Calculated properties

Hf2TiS6 (#12) | r2SCAN with spin–orbit coupling (remark: The undoped crystal's own electrons and holes change the coefficient by 10 μV/K or more up to 10¹⁸ per cm³ at 600 K and up to 10¹⁹ at 900 K, and the second set's often at heavier doping and lower temperature too. Those values hang on the gap, and on giving electrons and holes the same relaxation time. r2SCAN usually makes a gap too narrow. HSE06 gives these bands a gap of 1.28 eV) | Seebeck coefficient α (undoped, direction of maximum σ, T = 300 K): 1093 μV K⁻¹ | intrinsic Seebeck coefficient along the second most conductive axis at 300 K: -994 μV K⁻¹
YIrGe2 (#71) | r2SCAN with spin–orbit coupling (remark: The undoped crystal's own electrons and holes change the coefficient by 10 μV/K or more up to 10²¹ per cm³ at 300 K, up to 10²¹ at 600 K and up to 10²¹ at 900 K, and the second set's often at heavier doping and lower temperature too. Those values, of which some even have their sign reversed, hang on the overlap, and on giving electrons and holes the same relaxation time. HSE06 gives these bands no gap) | undoped thermopower at 600 K with ∇T along c: -16 μV K⁻¹ | undoped thermopower at 900 K with ∇T along c: -19 μV K⁻¹
AgCu2SbSe4 (#121) | HSE06 with spin–orbit coupling | intrinsic Seebeck coefficient along the a axis at 300 K: -355 μV K⁻¹ | intrinsic Seebeck coefficient along the a axis at 600 K: -172 μV K⁻¹ | intrinsic Seebeck coefficient along the a axis at 900 K: -103 μV K⁻¹ | undoped thermopower at 300 K with ∇T along c: -364 μV K⁻¹ | undoped thermopower at 600 K with ∇T along c: -173 μV K⁻¹ | undoped thermopower at 900 K with ∇T along c: -81 μV K⁻¹
LaBi3S6 (P21/m) | HSE06 with spin–orbit coupling | Seebeck coefficient α (undoped, direction of maximum σ, T = 600 K): -296 μV K⁻¹ | intrinsic Seebeck coefficient along the second most conductive axis at 600 K: -577 μV K⁻¹ | S (undoped, third-best conducting axis, 600 K): 467 μV K⁻¹
GeTe2 (#122) | HSE06 with spin–orbit coupling | undoped thermopower at 600 K with ∇T along c: 9 μV K⁻¹
hexagonal GeSb4Te7 (#164) | r2SCAN with spin–orbit coupling (remark: The undoped crystal's own electrons and holes change the coefficient by 10 μV/K or more up to 10¹⁸ per cm³ at 300 K, up to 10¹⁹ at 600 K and up to 10²⁰ at 900 K, and the second set's often at heavier doping and lower temperature too. Those values hang on the gap, and on giving electrons and holes the same relaxation time. r2SCAN usually makes a gap too narrow. HSE06 gives these bands a gap of 0.10 eV) | Seebeck coefficient S of the undoped material at 300 K: 22 μV K⁻¹ | Seebeck coefficient S of the undoped material at 600 K: 64 μV K⁻¹
Ba2Zn2Sb2O (#194) | r2SCAN with spin–orbit coupling (remark: The undoped crystal's own electrons and holes change the coefficient by 10 μV/K or more up to 10¹⁹ per cm³ at 900 K, and the second set's often at heavier doping and lower temperature too. Those values hang on the gap, and on giving electrons and holes the same relaxation time. r2SCAN usually makes a gap too narrow. HSE06 gives these bands a gap of 0.85 eV) | intrinsic Seebeck coefficient along the a axis at 300 K: 186 μV K⁻¹
K3Ag3As2 (R-3m) | r2SCAN with spin–orbit coupling | undoped thermopower at 600 K with ∇T along c: 234 μV K⁻¹
ordered Ge0.3125Si0.6875 (#1) | HSE06 with spin–orbit coupling | Seebeck coefficient S of the undoped material at 900 K: -29 μV K⁻¹
Ba5Bi2OTe (#123) | r2SCAN with spin–orbit coupling (remark: The undoped crystal's own electrons and holes change the coefficient by 10 μV/K or more up to 10¹⁸ per cm³ at 600 K and up to 10¹⁹ at 900 K, and the second set's often at heavier doping and lower temperature too. Those values hang on the gap, and on giving electrons and holes the same relaxation time. r2SCAN usually makes a gap too narrow. HSE06 gives these bands a gap of 0.39 eV) | undoped thermopower at 900 K with ∇T along c: -184 μV K⁻¹
Ca3In2As4 (#58) | HSE06 with spin–orbit coupling | thermopower S (undoped, b direction, 900 K): -141 μV K⁻¹
Ga7Se10 (R32) | r2SCAN with spin–orbit coupling (remark: The holes are so heavy that they may hop rather than move in bands, which the calculation assumes) | Seebeck coefficient S of the undoped material at 900 K: -807 μV K⁻¹
BiCuO3 (#62) | r2SCAN with spin–orbit coupling (remark: The undoped crystal's own electrons and holes change the coefficient by 10 μV/K or more up to 10¹⁸ per cm³ at 600 K and up to 10²⁰ at 900 K, and the second set's often at heavier doping and lower temperature too. Those values, of which some even have their sign reversed, hang on the gap, and on giving electrons and holes the same relaxation time. r2SCAN usually makes a gap too narrow) | thermopower S (undoped, b direction, 900 K): 18 μV K⁻¹
BaAgSF (#129) | r2SCAN with spin–orbit coupling | Seebeck coefficient S of the undoped material at 900 K: -488 μV K⁻¹
CaYCuTe3 (#11) | r2SCAN with spin–orbit coupling (remark: The undoped crystal's own electrons and holes change the coefficient by 10 μV/K or more up to 10¹⁸ per cm³ at 600 K and up to 10¹⁹ at 900 K, and the second set's often at heavier doping and lower temperature too. Those values, of which some even have their sign reversed, hang on the gap, and on giving electrons and holes the same relaxation time. r2SCAN usually makes a gap too narrow. HSE06 gives these bands a gap of 0.92 eV) | Seebeck coefficient α (undoped, direction of maximum σ, T = 300 K): 20 μV K⁻¹ | Seebeck coefficient α (undoped, direction of maximum σ, T = 600 K): 2 μV K⁻¹
BiInS2 (#15) | r2SCAN with spin–orbit coupling (remark: The undoped crystal's own electrons and holes change the coefficient by 10 μV/K or more up to 10²¹ per cm³ at 300 K, up to 10²¹ at 600 K and up to 10²¹ at 900 K, and the second set's often at heavier doping and lower temperature too. Those values, of which some even have their sign reversed, hang on the overlap, and on giving electrons and holes the same relaxation time. r2SCAN can close a real gap. HSE06 gives these bands no gap) | S (undoped, third-best conducting axis, 300 K): -2 μV K⁻¹ | S (undoped, third-best conducting axis, 600 K): -9 μV K⁻¹